Within PBE, Ru2GeSi in P21 is found to have a unit cell dimension a of 4.807 Å, a lattice parameter b of 4.816 Å, a unit cell dimension c of 4.825 Å, a calculated density of 9.005 g cm⁻³, an average nearest-neighbour interatomic distance of 2.427 Å and a β (conventional cell) of 91.05 deg.